Task: estimate the PET-MAD-S 1.6 (machine-learned potential) result for TaMoN<sub>2</sub> (C2/m, no. 12) (-2.4% uniaxial strain along [010], other dimensions held).
Answer: energy relative to the unstrained cell 8.991 meV/atom and uniaxial stress, positive in tension -11.76 GPa

Q: What does r²SCAN give for CsRbPdIBr5 (Imm2, orthorhombic) (applied [010]–[100] shear of +4.5%)?
A: The energy relative to the unstrained cell is 1.376 meV/atom and the shear stress is 0.279 GPa.

Q: What does MACE-MPA-0 (machine-learned potential) give for MgZn<sub>2</sub>O<sub>3</sub> (Cm, no. 8) (+3.6% biaxial strain in the (100) plane)?
A: The energy relative to the unstrained cell is 16.43 meV/atom and the mean in-plane stress, positive in tension is 5.821 GPa.

Q: What does PBE+D3 give for wurtzite gallium monophosphide (P6<sub>3</sub>mc, no. 186) (+1.5% biaxial strain in the (0001) plane)?
A: The energy relative to the unstrained cell is 5.496 meV/atom and the mean in-plane stress, positive in tension is 2.735 GPa.

Task: estimate the SCAN result for LaSnAlTiO<sub>6</sub> (F-43m, no. 216) (+2% uniaxial strain along [111], other dimensions held).
Answer: energy relative to the unstrained cell -19.70 meV/atom and uniaxial stress, positive in tension 1.680 GPa

Q: What does LDA give for CuPt-ordered In<sub>2</sub>AsSb (-0.8% biaxial strain in the (11-20) plane)?
A: The energy relative to the unstrained cell is 1.198 meV/atom and the mean in-plane stress, positive in tension is -0.790 GPa.

Task: estimate the GGA-PBEsol result for HfTiO<sub>4</sub> (hafnium titanate) (C2/m, no. 12) (+4.5% biaxial strain in the (001) plane, other dimensions held).
Answer: energy relative to the unstrained cell 61.32 meV/atom and mean in-plane stress, positive in tension 14.76 GPa

Q: What does CHGNet 0.3.0 (machine-learned potential) give for ScIn<sub>2</sub>GaN<sub>4</sub> (P3m1, no. 156) (+2.4% biaxial strain in the (0001) plane)?
A: The energy relative to the unstrained cell is 7.579 meV/atom and the mean in-plane stress, positive in tension is 3.491 GPa.

Q: What does PET-OMat-S (machine-learned potential) give for HfZrTi4N6 (C2) (+3.38% shear strain between [001] and [010])?
A: The energy relative to the unstrained cell is 5.143 meV/atom and the shear stress is 4.731 GPa.

Q: What does GGA-PBEsol give for GaAl<sub>4</sub>As<sub>5</sub> (R3m, no. 160) (-1% biaxial strain in the (11-20) plane)?
A: The energy relative to the unstrained cell is 2.211 meV/atom and the mean in-plane stress, positive in tension is -1.513 GPa.

Q: What does SevenNet-l3i5 (machine-learned potential) give for CeAlGe (I4<sub>1</sub>md, no. 109) (+3% uniaxial strain along [100])?
A: The energy relative to the unstrained cell is 4.564 meV/atom and the uniaxial stress, positive in tension is 2.243 GPa.

Task: estimate the MACE-MPA-0 (machine-learned potential) result for CdMgZn<sub>2</sub>Te<sub>4</sub> (Pmm2, no. 25) (+4.5% uniaxial strain along [010]).
Answer: energy relative to the unstrained cell 7.968 meV/atom and uniaxial stress, positive in tension 1.686 GPa

Task: estimate the GGA-PBEsol result for ScAlO<sub>3</sub> (scandium orthoaluminate) (Cm, no. 8) (-1.6% uniaxial strain along [100]).
Answer: energy relative to the unstrained cell 1.081 meV/atom and uniaxial stress, positive in tension -1.963 GPa

Task: estimate the SevenNet-0 (machine-learned potential) result for Fe<sub>3</sub>Co<sub>3</sub>Mg<sub>2</sub>C<sub>2</sub> (P4mm, no. 99) (-0.5% uniaxial strain along [110]).
Answer: energy relative to the unstrained cell 0.125 meV/atom and uniaxial stress, positive in tension -0.734 GPa

Q: What does rev-vdW-DF2 give for WCl6 (Im-3m) (+0.5% biaxial strain in the (001) plane)?
A: The energy relative to the unstrained cell is -0.027 meV/atom and the mean in-plane stress, positive in tension is 0.105 GPa.

Q: What does GGA-PBEsol give for MgZnO<sub>2</sub> (R3m, no. 160) (+1.6% biaxial strain in the (0001) plane)?
A: The energy relative to the unstrained cell is 4.485 meV/atom and the mean in-plane stress, positive in tension is 3.920 GPa.

Q: What does MACE-MPA-0 (machine-learned potential) give for TiCo6Ge6 (P6/mmm) (+1% biaxial strain in the (11-20) plane)?
A: The energy relative to the unstrained cell is 2.824 meV/atom and the mean in-plane stress, positive in tension is 3.379 GPa.

Task: estimate the GGA-PBEsol result for TiO2(B) (C2/m) (+2.4% biaxial strain in the (001) plane, other dimensions held).
Answer: energy relative to the unstrained cell 18.02 meV/atom and mean in-plane stress, positive in tension 9.665 GPa

Q: What does GGA-PBEsol give for a two-dimensional crystal of MoSSe (+1.5% uniaxial strain in its plane, at right angles to a shortest lattice vector, other dimensions held)?
A: The energy relative to the unstrained cell is 2.383 meV/atom and the uniaxial stress, positive in tension is 1.850 N/m.

Q: What does PET-OMAD-S (machine-learned potential) give for TiTaWMo (Cmm2, no. 35) (+1.6% biaxial strain in the (010) plane)?
A: The energy relative to the unstrained cell is 5.738 meV/atom and the mean in-plane stress, positive in tension is 3.495 GPa.

Task: estimate the GGA-PBEsol result for Pb<sub>2</sub>SSe (P4/mmm, no. 123) (+3% uniaxial strain along [001]).
Answer: energy relative to the unstrained cell 9.061 meV/atom and uniaxial stress, positive in tension 3.463 GPa

Task: estimate the GGA-PBEsol result for Ti<sub>4</sub>N<sub>4</sub>SO (Cm, no. 8) (+1.12% shear strain between [001] and [010]).
Answer: energy relative to the unstrained cell 0.117 meV/atom and shear stress 0.198 GPa

Q: What does PET-MAD-S 1.6 (machine-learned potential) give for cubic perovskite barium metatitanate (+3% uniaxial strain along [001])?
A: The energy relative to the unstrained cell is 8.067 meV/atom and the uniaxial stress, positive in tension is 6.493 GPa.

Task: estimate the GGA-PBEsol result for Ge5Si3 (P3m1) (+1.2% biaxial strain in the (0001) plane).
Answer: energy relative to the unstrained cell 3.625 meV/atom and mean in-plane stress, positive in tension 2.205 GPa